{"formula": "baddeleyite (zirconia)", "case": "Sn dopant on a Zr site (Sn_Zr), charge +1, spin 1/2, about C1 symmetry, nucleus: Zr with 7 O at 2.04 to 2.25 Å, 2.22 Å from the atom with the most spin", "xc": "PBEsol on HSE06 geometries", "remark": "the isotropic part lacks core polarization", "Zr-91 spin-dipolar hyperfine constant A_dip (A∥ = A_iso + 2A_dip) [MHz]": 0.25}
{"formula": "monoclinic HZO (HfZrO₄)", "sg": "Pc, monoclinic", "case": "Cu dopant on a Hf site (Cu_Hf), polar orthorhombic phase, Hf and Zr in alternate (001) planes, charge 0, spin 3/2, about C1 symmetry, nucleus: Zr with 7 O at 2.03 to 2.29 Å, 3.62 Å from the atom with the most spin", "xc": "r²SCAN on HSE06 geometries", "remark": "hardly checked against measurements for such a metal; a lower, rearranged state exists; the isotropic part lacks core polarization; in a test radical the isotropic part was over 25% off the all-electron value", "Zr-91 spin-dipolar hyperfine constant A_dip (A∥ = A_iso + 2A_dip) [MHz]": -0.84}